Relaxed structures from a DFT study of a regular Ge-Ge bond near the interface of GeO2 on Ge(001) (model 2)

They can include metastable forms and reference structures, such as a clean host or a free molecule. Learned potentials proposed many of the starting structures, and made any amorphous part.

A reaction's end (FGe124H5O64), relaxed in r2SCAN:
194
Lattice="11.3532 0 0 0 11.3532 0 -0.3471 0.6245 28.2975" pbc="T T T"
O 11.11 2.507 0.062
Ge 4.562 4.324 0.097
O 6.201 8.17 0.113
Ge 7.632 1.667 0.175
O 0.652 8.388 0.162
O 3.972 9.781 0.328
O 9.857 10.168 0.874
O 9.539 4.493 1.022
Ge 5.204 8.96 1.331
Ge 2.898 5.705 1.41
Ge 5.855 2.83 1.54
Ge 11.066 9.015 1.532
Ge 8.395 5.715 1.627
Ge 8.704 11.343 1.62
Ge 2.246 0.755 1.741
Ge 0.376 2.439 1.734
Ge 1.368 4.411 2.832
Ge 4.119 7.279 2.836
Ge 9.805 7.31 2.837
Ge 6.906 10.147 2.803
Ge 4.19 1.642 2.947
Ge 1.29 10.224 2.991
Ge 9.921 1.504 3.109
Ge 6.968 4.384 3.064
Ge 11.255 5.854 4.228
Ge 5.573 0.175 4.334
Ge 5.543 5.906 4.349
Ge 2.715 8.692 4.291
Ge 8.319 8.68 4.255
Ge 8.455 2.992 4.405
Ge 2.8 3.105 4.361
Ge 11.263 0.127 4.556
Ge 9.888 4.446 5.747
Ge 1.288 7.269 5.715
Ge 4.16 10.09 5.74
Ge 1.389 1.633 5.791
Ge 6.986 1.587 5.781
Ge 4.15 4.5 5.811
Ge 6.999 7.279 5.765
Ge 9.742 10.05 5.785
Ge 2.771 0.181 7.177
Ge 8.389 0.16 7.202
Ge -0.056 3.035 7.19
Ge 5.578 3.041 7.18
Ge 8.437 5.85 7.153
Ge 2.705 5.89 7.196
Ge 5.575 8.692 7.181
Ge 11.203 8.651 7.166
Ge 1.294 10.117 8.545
Ge 4.166 1.609 8.605
Ge 9.847 1.594 8.582
Ge 1.323 4.447 8.639
Ge 7.01 4.449 8.588
Ge 9.829 7.237 8.622
Ge 4.155 7.281 8.606
Ge 6.98 10.113 8.626
Ge 2.748 3.017 10.046
Ge 8.43 3.026 9.985
Ge 5.577 5.846 10.026
Ge 2.717 8.719 9.964
Ge 8.394 8.66 10.015
Ge -0.087 11.532 10.014
Ge 5.582 11.565 10.021
Ge -0.105 5.84 10.056
Ge 6.999 1.654 11.422
Ge 1.347 7.292 11.406
Ge 4.131 10.134 11.375
Ge 9.836 10.075 11.401
Ge 1.322 1.601 11.473
Ge 4.175 4.426 11.483
Ge 9.819 4.408 11.457
Ge 6.97 7.269 11.472
Ge 8.383 11.509 12.743
Ge 2.759 5.899 12.849
Ge -0.084 8.663 12.827
Ge 5.49 8.715 12.816
Ge -0.11 3.019 12.899
Ge 5.61 3.037 12.937
Ge 8.397 5.823 12.877
Ge 2.791 11.533 12.853
Ge 9.776 1.501 14.193
Ge 1.38 10.061 14.21
Ge 6.922 10.162 14.158
Ge 4.221 1.544 14.333
Ge 1.331 4.518 14.264
Ge 9.903 7.194 14.251
Ge 4.125 7.321 14.339
Ge 7.009 4.466 14.419
Ge 8.264 8.578 15.384
Ge -0.025 11.511 15.515
Ge 2.807 3.099 15.555
Ge 8.394 2.884 15.651
Ge -0.11 5.834 15.816
Ge 5.868 6.286 15.766
Ge 2.655 8.663 15.792
Ge 5.64 11.456 15.817
O 7.105 7.483 16.159
H 3.656 3.957 16.502
Ge 1.232 1.779 16.79
O 8.818 9.445 16.808
Ge 10.11 3.968 16.969
Ge 7.046 1.589 17.207
Ge 4.018 10.125 17.189
Ge 1.034 7.461 17.304
Ge 10.381 10.114 17.254
O 0.072 2.915 17.544
O 5.275 6.172 17.453
O -0.027 8.756 17.898
O 5.885 2.705 18.029
Ge 2.587 0.528 18.383
O 9.209 4.227 18.471
O 4.54 8.871 18.47
O 9.971 11.26 18.515
O 1.675 6.65 18.756
Ge 5.339 7.305 18.791
Ge 8.341 0.451 18.944
O 7.33 10.348 19.003
O 3.368 1.924 19.182
O 1.417 11.087 19.434
Ge 5.02 2.363 19.516
H 4.197 9.574 19.644
O 6.803 7.736 19.654
O 4.413 6.395 19.973
Ge 9.858 4.231 20.09
O 5.767 0.952 20.22
H 8.52 1.168 20.274
O 10.772 5.723 20.25
Ge 1.165 5.906 20.268
F 3.934 10.25 20.33
Ge 7.317 9.264 20.356
O 10.848 2.837 20.474
O 1.875 4.297 20.512
O 5.151 3.641 20.674
O 8.889 9.042 21.049
O 8.44 4.014 21.069
Ge 1.073 11.281 21.133
Ge 5.022 5.29 21.189
Ge 0.97 3.055 21.395
O 10.725 11.08 21.404
O 1.714 1.499 21.596
O 1.564 6.901 21.648
O 6.418 10.007 21.682
Ge 5.727 11.606 21.822
O 6.518 5.846 21.886
O 1.804 9.996 22.034
Ge 9.755 9.945 22.293
Ge 7.883 4.918 22.445
O 3.99 8.288 22.358
O 3.847 5.378 22.471
O 6.528 1.499 22.736
Ge 2.974 6.872 22.684
O 4.272 11.336 22.744
Ge 3.35 9.865 22.802
O 9.231 5.921 22.904
O 0.547 3.642 22.983
O 10.421 8.61 23.193
O 8.783 10.967 23.331
O 7.462 3.926 23.805
Ge 9.359 7.379 23.847
O 7.709 7.983 23.99
Ge 6.732 2.399 24.203
O 0.579 11.074 24.211
H 1.299 10.431 24.349
O 2.627 6.945 24.398
O 2.948 9.741 24.537
Ge 0.93 3.287 24.647
O 2.578 2.704 24.751
Ge 8.464 11.243 25.026
O 7.864 1.527 25.208
O 5.354 2.844 25.173
O 10.225 7.081 25.316
O -0.118 2.135 25.443
O 0.713 4.824 25.413
Ge 3.347 8.232 25.357
O 5.102 8.159 25.361
Ge 6.813 8.514 25.403
O 7.145 10.227 25.597
Ge 0.112 11.771 25.733
Ge 3.817 2.742 25.972
O 9.852 11.149 26.095
Ge 10.775 5.689 26.186
O 9.37 4.692 26.522
O 7.521 7.558 26.687
O 2.529 8.173 26.885
O 3.853 1.293 26.967
O 3.479 4.122 27.005
O 1.279 11.343 26.971
H 6.608 1.789 27.213
O 5.333 6.092 27.635
O 0.155 6.36 27.615
Ge 2.677 11.783 27.969
Ge 9.162 3.858 28.054
Ge 6.602 7.217 28.137
Ge 1.313 7.613 28.053

A reaction's end (FGe124H5O64), relaxed in r2SCAN:
194
Lattice="11.3532 0 0 0 11.3532 0 -0.3471 0.6245 28.2975" pbc="T T T"
O 11.132 2.492 0.039
Ge 4.593 4.337 0.129
O 6.236 8.146 0.094
Ge 7.655 1.652 0.175
O 0.783 8.5 0.193
O 4.034 9.785 0.276
O 9.898 10.17 0.868
O 9.564 4.449 1.04
Ge 5.245 8.959 1.304
Ge 2.926 5.734 1.376
Ge 5.889 2.823 1.543
Ge 11.112 9.031 1.54
Ge 8.434 5.696 1.621
Ge 8.743 11.339 1.619
Ge 2.284 0.738 1.72
Ge 0.413 2.427 1.708
Ge 1.407 4.406 2.794
Ge 4.156 7.28 2.817
Ge 9.853 7.294 2.812
Ge 6.947 10.13 2.788
Ge 4.226 1.619 2.933
Ge 1.33 10.224 3
Ge 9.967 1.494 3.101
Ge 7.005 4.371 3.063
Ge 11.292 5.83 4.205
Ge 8.36 8.654 4.234
Ge 5.607 0.147 4.319
Ge 2.835 3.09 4.334
Ge 5.572 5.89 4.335
Ge 2.751 8.672 4.278
Ge 8.493 2.97 4.395
Ge -0.051 0.12 4.559
Ge 9.932 4.417 5.729
Ge 1.327 7.236 5.695
Ge 7.04 7.251 5.747
Ge 4.201 10.054 5.722
Ge 1.437 1.617 5.783
Ge 7.026 1.553 5.763
Ge 4.187 4.469 5.795
Ge 9.783 10.019 5.769
Ge 8.474 5.809 7.132
Ge 11.242 8.611 7.147
Ge -0.019 3.004 7.178
Ge 5.614 3 7.162
Ge 2.739 5.851 7.179
Ge 5.613 8.655 7.166
Ge 2.813 11.49 7.155
Ge 8.424 11.473 7.186
Ge 1.334 10.074 8.528
Ge 4.219 1.542 8.582
Ge 9.886 1.55 8.562
Ge 1.364 4.403 8.627
Ge 7.052 4.402 8.569
Ge 4.194 7.236 8.585
Ge 9.871 7.187 8.598
Ge 7.021 10.066 8.612
Ge 2.756 8.67 9.946
Ge 2.782 2.932 10.002
Ge 8.467 2.97 9.97
Ge -0.071 5.789 10.042
Ge 5.612 5.791 10
Ge 8.433 8.601 9.989
Ge -0.06 11.477 9.996
Ge 5.636 11.511 10.023
Ge 7.067 1.59 11.434
Ge 4.223 4.317 11.415
Ge 9.854 4.348 11.443
Ge 1.382 7.24 11.386
Ge 7.011 7.211 11.445
Ge 9.866 10.011 11.379
Ge 4.177 10.073 11.364
Ge 1.354 1.537 11.453
Ge 2.792 5.767 12.747
Ge -0.056 8.613 12.81
Ge 5.54 8.647 12.801
Ge 8.445 11.43 12.77
Ge 2.821 11.466 12.831
Ge -0.08 2.947 12.887
Ge 5.652 2.97 12.92
Ge 8.421 5.755 12.855
Ge 9.87 1.404 14.233
Ge 1.356 4.461 14.228
Ge 4.204 7.111 14.205
Ge 9.915 7.139 14.219
Ge 1.442 9.968 14.195
Ge 6.94 10.115 14.181
Ge 4.253 1.479 14.305
Ge 7.067 4.378 14.415
Ge 8.282 8.51 15.385
Ge 2.874 3.078 15.514
Ge 2.702 8.38 15.589
Ge 0.121 11.444 15.594
Ge 8.411 2.76 15.655
Ge -0.109 5.763 15.774
Ge 5.904 6.182 15.767
Ge 5.603 11.385 15.836
O 7.105 7.423 16.143
H 3.744 3.958 16.423
O 8.881 9.332 16.822
Ge 1.349 1.802 16.854
Ge 10.133 3.886 16.93
Ge 4.006 9.821 16.965
Ge 1.069 7.388 17.225
Ge 7 1.534 17.254
Ge 10.426 10.044 17.259
H 2.723 10.616 17.348
O 5.259 6.107 17.435
O 0.117 2.885 17.573
O 0.092 8.726 17.871
O 5.854 2.664 18.093
O 9.185 4.156 18.391
O 4.499 8.83 18.372
O 9.976 11.172 18.521
O 1.717 6.597 18.685
Ge 5.256 7.301 18.74
Ge 2.623 1.06 18.809
F 4.184 11.535 18.786
O 7.262 10.377 19.034
Ge 8.361 11.768 18.957
O 6.718 7.709 19.639
O 1.497 11.376 19.646
O 3.393 2.408 19.663
Ge 5.142 2.537 19.693
Ge 9.671 4.477 20.029
O 10.643 5.936 20.015
O 4.349 6.417 19.958
Ge 1.036 5.97 20.177
H 8.608 1.154 20.258
Ge 7.179 9.243 20.342
O 6.023 1.256 20.513
O 1.573 4.316 20.486
O 10.451 3.119 20.828
O 5.455 3.866 20.758
O 8.123 4.646 20.763
O 8.728 9.011 21.085
Ge 4.966 5.442 21.265
Ge 0.883 11.39 21.285
O 10.537 11.074 21.373
Ge 0.687 3.236 21.565
O 1.36 6.934 21.601
O 6.227 9.965 21.646
Ge 5.595 11.578 21.838
O 1.317 1.641 21.853
O 1.549 9.968 22.034
O 3.877 11.283 21.965
O 3.803 8.282 22.174
O 6.291 6.017 22.263
Ge 9.62 9.914 22.297
Ge 7.707 5.007 22.41
O 3.623 5.384 22.38
Ge 2.785 6.892 22.607
Ge 3.171 9.846 22.631
O 0.588 3.956 23.148
O 9.098 5.817 23.087
O 10.356 8.575 23.137
O 7.426 3.538 23.297
O 5.965 0.973 23.36
O 8.695 10.957 23.363
Ge 9.325 7.361 23.872
O 7.719 8.07 24.008
Ge 6.639 2.319 24.233
O 0.541 11.086 24.205
O 2.536 7.065 24.331
H 1.293 10.485 24.337
O 3.053 9.85 24.407
O 2.619 2.76 24.788
Ge 0.983 3.39 24.752
Ge 8.439 11.274 25.064
O 7.881 1.579 25.219
O 5.426 3.055 25.263
O 10.292 7.089 25.28
O 5.092 8.182 25.326
Ge 3.345 8.32 25.267
O -0.099 2.186 25.413
Ge 6.803 8.552 25.423
O 0.807 4.84 25.687
O 7.16 10.249 25.707
Ge 0.118 11.827 25.722
Ge 3.865 2.799 26.008
O 9.859 11.212 26.101
Ge 10.789 5.748 26.254
O 9.376 4.744 26.544
O 7.52 7.533 26.652
O 2.495 8.281 26.783
O 3.919 1.312 26.947
O 1.34 11.397 26.904
O 3.459 4.126 27.076
H 6.625 1.746 27.23
O 5.367 6.072 27.628
O 0.07 6.53 27.676
Ge 2.73 11.794 27.938
Ge 9.181 3.843 28.044
Ge 1.358 7.69 28.018
Ge 6.639 7.192 28.127

A reaction's end (FGe124H5O64), relaxed in r2SCAN:
194
Lattice="11.3532 0 0 0 11.3532 0 -0.3471 0.6245 28.2975" pbc="T T T"
O 11.112 2.511 0.065
Ge 4.573 4.314 0.092
O 6.183 8.158 0.097
Ge 7.635 1.664 0.179
O 0.677 8.397 0.171
O 3.96 9.761 0.324
O 9.87 10.17 0.871
O 9.539 4.491 1.029
Ge 5.202 8.953 1.328
Ge 2.911 5.7 1.409
Ge 5.859 2.825 1.544
Ge 11.076 9.016 1.536
Ge 8.397 5.716 1.636
Ge 8.712 11.339 1.62
Ge 2.245 0.752 1.748
Ge 0.378 2.441 1.738
Ge 1.375 4.411 2.831
Ge 4.125 7.276 2.84
Ge 9.813 7.31 2.838
Ge 6.91 10.142 2.799
Ge 4.193 1.637 2.949
Ge 1.294 10.223 3.002
Ge 9.925 1.502 3.111
Ge 6.97 4.382 3.068
Ge 11.262 5.855 4.228
Ge 5.58 0.172 4.333
Ge 2.722 8.691 4.296
Ge 8.325 8.679 4.255
Ge 8.46 2.991 4.408
Ge 2.806 3.104 4.362
Ge 5.548 5.905 4.354
Ge 11.267 0.129 4.563
Ge 9.896 4.447 5.748
Ge 1.293 7.267 5.718
Ge 4.169 10.09 5.743
Ge 1.395 1.634 5.795
Ge 6.992 1.585 5.782
Ge 4.154 4.499 5.814
Ge 7.007 7.279 5.767
Ge 9.746 10.049 5.788
Ge 2.779 0.181 7.18
Ge 8.395 0.161 7.205
Ge -0.049 3.038 7.194
Ge 5.585 3.04 7.181
Ge 2.711 5.89 7.199
Ge 8.446 5.85 7.157
Ge 5.585 8.694 7.183
Ge 11.208 8.651 7.168
Ge 1.3 10.117 8.545
Ge 4.175 1.611 8.609
Ge 9.853 1.597 8.583
Ge 1.331 4.448 8.644
Ge 7.017 4.449 8.589
Ge 9.838 7.238 8.628
Ge 4.162 7.284 8.604
Ge 6.99 10.114 8.63
Ge 8.436 3.028 9.988
Ge 5.583 5.849 10.022
Ge 2.724 8.72 9.964
Ge 8.405 8.664 10.022
Ge -0.079 11.534 10.013
Ge 5.591 11.565 10.024
Ge 2.758 3.02 10.051
Ge -0.094 5.842 10.062
Ge 7.007 1.654 11.427
Ge 1.362 7.293 11.413
Ge 4.136 10.137 11.374
Ge 9.85 10.081 11.407
Ge 1.333 1.599 11.473
Ge 4.186 4.435 11.484
Ge 9.825 4.411 11.459
Ge 6.974 7.271 11.47
Ge -0.064 8.671 12.831
Ge 5.489 8.715 12.812
Ge 8.391 11.509 12.751
Ge -0.099 3.017 12.893
Ge 5.619 3.043 12.935
Ge 8.401 5.829 12.872
Ge 2.774 5.904 12.862
Ge 2.805 11.537 12.859
Ge 9.789 1.507 14.196
Ge 9.911 7.203 14.236
Ge 1.414 10.053 14.225
Ge 6.913 10.166 14.154
Ge 4.23 1.559 14.337
Ge 1.332 4.518 14.261
Ge 7.019 4.468 14.413
Ge 4.139 7.331 14.359
Ge 8.266 8.583 15.366
Ge -0.008 11.504 15.507
Ge 2.802 3.101 15.566
Ge 8.422 2.906 15.652
Ge -0.087 5.864 15.795
Ge 5.889 6.28 15.768
Ge 2.694 8.683 15.839
Ge 5.64 11.47 15.813
O 7.163 7.443 16.152
H 3.647 3.963 16.514
Ge 1.214 1.783 16.801
O 8.795 9.502 16.77
Ge 10.131 4.008 16.969
Ge 7.081 1.585 17.185
Ge 4.102 10.117 17.248
Ge 10.382 10.097 17.227
Ge 1.057 7.457 17.321
O 5.307 6.163 17.454
O 0.052 2.908 17.557
O -0.089 8.703 17.882
O 5.93 2.716 18.015
Ge 2.644 0.577 18.372
O 4.9 8.981 18.369
O 9.23 4.273 18.475
O 10.037 11.253 18.508
O 1.486 6.304 18.614
Ge 5.4 7.352 18.756
Ge 8.404 0.462 18.923
O 7.406 10.361 19.002
O 3.372 2.008 19.156
F 2.319 8.709 19.219
H 1.961 9.598 19.412
Ge 5.039 2.403 19.487
O 1.632 11.03 19.57
O 6.882 7.685 19.651
O 4.441 6.449 19.938
Ge 9.828 4.225 20.108
O 5.696 0.92 20.154
H 8.559 1.196 20.25
Ge 1.124 5.864 20.268
Ge 7.329 9.241 20.315
O 10.733 5.693 20.41
O 10.813 2.819 20.493
O 1.849 4.277 20.594
O 5.201 3.673 20.65
O 8.4 3.996 21.072
Ge 5.043 5.334 21.144
O 8.88 9.026 21.065
Ge 1.075 11.301 21.233
Ge 0.906 3.064 21.45
O 10.726 11.059 21.397
O 1.688 1.524 21.646
O 1.576 6.937 21.572
O 6.358 9.977 21.605
Ge 5.737 11.597 21.76
O 6.521 5.874 21.896
O 1.8 9.968 22.065
O 4.003 8.318 22.311
Ge 9.746 9.924 22.294
Ge 7.863 4.915 22.448
O 3.855 5.409 22.42
O 4.18 11.34 22.501
Ge 2.977 6.898 22.614
O 6.51 1.458 22.721
Ge 3.353 9.856 22.829
O 0.453 3.616 23.04
O 9.22 5.885 22.951
O 10.425 8.6 23.198
O 8.774 10.959 23.319
O 7.413 3.91 23.792
Ge 9.364 7.364 23.854
O 7.72 7.986 23.991
Ge 6.709 2.376 24.184
O 0.593 11.1 24.218
O 2.603 6.998 24.325
H 1.305 10.454 24.368
O 3.031 9.78 24.568
Ge 0.894 3.281 24.693
O 2.539 2.686 24.767
Ge 8.445 11.227 25.015
O 5.314 2.785 25.137
O 7.849 1.512 25.186
O 10.237 7.084 25.321
O 5.109 8.101 25.34
Ge 3.358 8.217 25.343
Ge 6.813 8.495 25.402
O -0.151 2.128 25.493
O 0.718 4.819 25.464
O 7.116 10.219 25.575
Ge 0.093 11.764 25.751
Ge 3.796 2.723 25.973
O 9.836 11.116 26.08
Ge 10.768 5.697 26.209
O 9.362 4.699 26.532
O 7.529 7.559 26.692
O 2.518 8.147 26.855
O 3.834 1.277 26.97
O 3.492 4.116 26.995
O 1.266 11.322 26.975
H 6.613 1.795 27.211
O 5.351 6.075 27.63
O 0.135 6.376 27.641
Ge 2.663 11.767 27.979
Ge 9.161 3.857 28.062
Ge 6.606 7.212 28.142
Ge 1.32 7.612 28.058

A reaction's end (FGe124H5O64), relaxed in r2SCAN:
194
Lattice="11.3532 0 0 0 11.3532 0 -0.3471 0.6245 28.2975" pbc="T T T"
O 11.12 2.501 0.064
Ge 4.577 4.306 0.093
O 6.194 8.146 0.099
Ge 7.643 1.653 0.181
O 0.699 8.404 0.174
O 3.985 9.768 0.311
O 9.881 10.161 0.875
O 9.549 4.478 1.033
Ge 5.213 8.949 1.324
Ge 2.919 5.698 1.403
Ge 5.868 2.816 1.543
Ge 11.089 9.009 1.539
Ge 8.408 5.704 1.636
Ge 8.723 11.331 1.625
Ge 2.259 0.743 1.743
Ge 0.389 2.431 1.736
Ge 1.386 4.404 2.83
Ge 4.136 7.268 2.84
Ge 9.826 7.299 2.837
Ge 6.923 10.131 2.802
Ge 4.204 1.626 2.95
Ge 1.307 10.215 3.003
Ge 9.937 1.493 3.116
Ge 6.98 4.37 3.068
Ge 11.273 5.844 4.231
Ge 5.591 0.159 4.336
Ge 2.732 8.68 4.299
Ge 8.34 8.665 4.258
Ge 8.468 2.979 4.412
Ge 2.818 3.094 4.362
Ge 5.561 5.891 4.356
Ge 11.28 0.118 4.567
Ge 1.306 7.255 5.723
Ge 4.182 10.075 5.748
Ge 1.409 1.624 5.799
Ge 7.003 1.569 5.788
Ge 9.905 4.435 5.75
Ge 4.17 4.481 5.819
Ge 7.025 7.259 5.768
Ge 9.761 10.034 5.793
Ge 2.791 0.167 7.184
Ge -0.04 3.027 7.194
Ge 5.594 3.019 7.194
Ge 8.46 5.832 7.17
Ge 2.728 5.876 7.201
Ge 11.221 8.636 7.179
Ge 5.604 8.671 7.18
Ge 8.407 11.496 7.21
Ge 4.185 1.583 8.628
Ge 9.865 1.583 8.583
Ge 1.345 4.436 8.642
Ge 7.027 4.428 8.602
Ge 9.855 7.221 8.643
Ge 4.185 7.264 8.608
Ge 1.317 10.105 8.556
Ge 7.004 10.085 8.632
Ge 8.444 2.998 9.999
Ge 5.593 5.825 10.04
Ge 8.416 8.643 10.037
Ge 2.755 8.707 9.964
Ge -0.067 11.528 10.017
Ge 5.599 11.515 10.036
Ge 2.757 3.002 10.054
Ge -0.062 5.832 10.074
Ge 7.017 1.597 11.428
Ge 9.851 4.389 11.446
Ge 1.413 7.286 11.42
Ge 4.155 10.092 11.42
Ge 9.871 10.071 11.407
Ge 1.342 1.584 11.493
Ge 4.18 4.406 11.494
Ge 6.989 7.243 11.488
Ge 0.002 8.696 12.811
Ge 8.404 11.469 12.777
Ge -0.099 3.004 12.911
Ge 5.594 2.965 12.907
Ge 8.443 5.802 12.857
Ge 2.807 5.899 12.899
Ge 5.495 8.65 12.877
Ge 2.813 11.518 12.882
Ge 9.79 1.485 14.221
Ge 9.959 7.243 14.164
Ge 6.921 10.125 14.195
Ge 7.013 4.391 14.299
Ge 1.324 4.527 14.27
Ge 1.423 10.077 14.282
Ge 4.21 1.526 14.388
Ge 4.169 7.268 14.483
Ge 8.311 8.531 15.356
Ge 8.355 2.875 15.618
Ge 2.769 3.102 15.589
Ge -0.021 11.519 15.58
Ge -0.133 5.901 15.773
Ge 6.009 6.103 15.771
Ge 2.67 8.671 15.898
Ge 5.671 11.444 15.857
O 7.438 7.127 15.97
H 3.62 3.962 16.535
Ge 1.053 1.953 16.845
O 8.822 9.344 16.836
Ge 9.944 4.138 16.907
Ge 7.045 1.599 17.226
Ge 1.008 7.471 17.325
Ge 4.416 9.762 17.255
Ge 10.354 10.085 17.275
O -0.102 3.103 17.528
O 5.872 5.649 17.501
O 5.23 8.195 17.464
H 3.347 11.592 17.523
O 5.818 2.666 18.008
O -0.018 8.775 17.959
O 9.062 4.371 18.426
Ge 2.394 0.974 18.509
O 9.945 11.248 18.525
Ge 5.693 6.991 18.635
O 1.635 6.625 18.761
Ge 8.309 0.422 18.963
F 4.239 10.041 18.986
O 7.316 10.301 18.985
O 3.327 2.192 19.384
O 1.588 11.129 19.506
Ge 5.042 2.429 19.556
O 6.953 7.621 19.682
O 4.563 6.32 19.81
Ge 9.725 4.332 20.036
O 5.739 0.95 20.176
O 10.655 5.81 20.218
H 8.479 1.097 20.317
Ge 1.049 5.935 20.265
Ge 7.307 9.206 20.331
O 10.672 2.92 20.494
O 1.71 4.316 20.527
O 5.333 3.662 20.739
O 8.287 4.16 20.99
O 8.863 9.043 21.069
Ge 5.045 5.323 21.167
Ge 1.028 11.305 21.152
Ge 0.794 3.105 21.428
O 10.679 11.076 21.373
O 1.551 1.556 21.629
O 6.32 9.938 21.607
O 1.452 6.923 21.651
Ge 5.696 11.561 21.751
O 1.726 9.969 22.008
O 6.426 5.912 22.06
O 3.921 8.28 22.243
O 3.741 5.382 22.316
Ge 9.738 9.939 22.297
O 4.105 11.316 22.411
Ge 7.826 4.955 22.464
Ge 2.905 6.874 22.618
Ge 3.283 9.831 22.749
O 6.463 1.356 22.795
O 9.21 5.902 22.941
O 0.434 3.679 23.035
O 10.425 8.608 23.188
O 8.77 10.959 23.339
O 7.477 3.847 23.753
Ge 9.368 7.377 23.854
O 7.728 8.002 23.996
Ge 6.704 2.358 24.189
O 0.573 11.08 24.213
O 2.63 6.952 24.345
H 1.29 10.438 24.354
O 2.996 9.749 24.498
O 2.544 2.706 24.743
Ge 0.894 3.292 24.674
Ge 8.446 11.232 25.034
O 5.319 2.839 25.13
O 7.839 1.512 25.213
O 10.249 7.083 25.314
O 5.108 8.129 25.325
Ge 3.358 8.221 25.322
Ge 6.816 8.502 25.408
O -0.144 2.128 25.465
O 0.727 4.815 25.478
O 7.126 10.219 25.607
Ge 0.098 11.765 25.742
Ge 3.796 2.735 25.958
O 9.84 11.132 26.096
Ge 10.775 5.699 26.211
O 9.368 4.703 26.537
O 7.525 7.542 26.684
O 2.516 8.172 26.835
O 3.84 1.278 26.941
O 3.484 4.111 27
O 1.278 11.331 26.964
H 6.616 1.777 27.22
O 5.352 6.067 27.627
O 0.139 6.389 27.638
Ge 1.335 7.618 28.047
Ge 2.679 11.77 27.965
Ge 9.17 3.849 28.061
Ge 6.612 7.198 28.141
